First-principles data

Calculations on Sr2Cd3O5 in R3m, rhombohedral with HSE06 yield a net moment of 0.0 μB per atom.
With r²SCAN, we obtain for CdVO3Cl in Pnma a net moment of 0.0 μB per atom.
With r²SCAN, we obtain for Hf3Tc3ZnGe2 in P-62m, hexagonal a net moment of 0.0 μB per atom.
With r2SCAN+rVV10, we obtain for LaBC in C2/m, monoclinic a net moment of 0.0 μB per atom.
Calculations on Na2Ta3O6 in P-62m with r2SCAN+rVV10 yield a net moment of 0.0 μB per atom.
With r²SCAN, we obtain for wurtzite LiBr in P6_3mc, hexagonal a net moment of 0.0 μB per atom.
With r²SCAN, we obtain for RbCdHfF7 in Cmcm, orthorhombic a net moment of 0.0 μB per atom.
Calculations on BiMnTe2I in P3m1 with r2SCAN+rVV10 yield a net moment of 0.0 μB per atom.
With r2SCAN+rVV10, we obtain for SrSnSiS4 in Ama2, orthorhombic a net moment of 0.0 μB per atom.
With r2SCAN+rVV10, we obtain for Ag2AsOF5 in Imm2, orthorhombic a net moment of 0.0 μB per atom.
With r²SCAN, we obtain for Be2Al2S5 in P1, triclinic a net moment of 0.0 μB per atom.
With r2SCAN+rVV10, we obtain for BiCdO2I in Cmcm, orthorhombic a net moment of 0.0 μB per atom.
With r²SCAN, we obtain for LiN in I-4m2 a net moment of 0.0 μB per atom.
Calculations on Lu2OH2I2 in R3m, rhombohedral with r2SCAN+D3 yield a net moment of 0.0 μB per atom.
Calculations on BaAuTl3 in I4mm, tetragonal with PBEsol yield a net moment of 0.0 μB per atom.
With r²SCAN, we obtain for LiTiPdIn in F-43m, cubic a net moment of 0.0 μB per atom.
Calculations on Sr4ON2 in C2/m, monoclinic with r2SCAN+rVV10 yield a net moment of 0.0 μB per atom.
With r²SCAN, we obtain for CaPaPt2P2 in P-3m1, trigonal a net moment of 0.1 μB per atom.
With r²SCAN, we obtain for Y3S2 in P-3m1 a net moment of 0.2 μB per atom.
Calculations on AgInSiTe4 in I-4, tetragonal with r2SCAN+rVV10 yield a net moment of 0.0 μB per atom.
With r2SCAN+rVV10, we obtain for AlSBr in Pnma, orthorhombic a net moment of 0.0 μB per atom.
Calculations on XeCl2 in P4_2/mnm, tetragonal with r2SCAN+D3 yield a net moment of 0.0 μB per atom.
Calculations on IrNbO2Cl4 in Cm, monoclinic with r2SCAN+rVV10 yield a net moment of 0.0 μB per atom.
With r2SCAN+rVV10, we obtain for AgHgSBr in Pmma, orthorhombic a net moment of 0.0 μB per atom.